Calculated properties

| compound | space group | case | functional | calculated band-gap energy [eV] |
|---|---|---|---|---|
| lithium manganese arsenide LiMnAs | P4/nmm | same cell size and shape as CrMnAs | PBEsol | 0.00 |
| La-Pb compound LaPb | Pm-3m | same cell size and shape as LaIn | HSE06 | 0.00 |
| F | Cmce | at 6 GPa | r2SCAN | 3.53 |
| silver tungsten oxide Ag<sub>4</sub>WO<sub>5</sub> | I4/m | - | HSE06 | 0.81 |
| Ni-Cu-Al compound Ni<sub>2</sub>CuAl<sub>4</sub> | R3m | - | PBEsol | 0.00 |
| Ag3Te6BrCl2 | P1 | at 6 GPa | HSE03 | 0.00 |
| GeSeO | P3<sub>1</sub> | - | r2SCAN | 1.84 |
| C<sub>4</sub>H<sub>12</sub>F<sub>4</sub>O<sub>2</sub>Te<sub>2</sub>Sn<sub>2</sub> | P-1 | - | HSE06+D3 | 4.30 |
| cesium selenide CsSe<sub>3</sub> | P-1 | - | HSE06 | 1.55 |
| zirconium chromium antimonide Zr<sub>6</sub>CrSb<sub>2</sub> | P-62m | uniaxial strain ε = -0.5% along [1-100] | HISS | 0.00 |
| Ba<sub>3</sub>Sr<sub>3</sub>Pb<sub>2</sub>SbGe<sub>3</sub> | C2 | biaxially strained by -2% in the (010) plane | HSE12s | 0.00 |
| Y2MnCu4As3 | P-4m2 | - | PBEsol | 0.00 |